According to SCAN+rVV10, CrMoN₂NbW in P4mm, No. 99 (remark: doubtful: it includes the strain energy of another functional's geometry) has a mixing energy relative to NbMo₂CrN₂ and NbW₂CrN₂ in the P4mm structure of -8.569 meV atom⁻¹.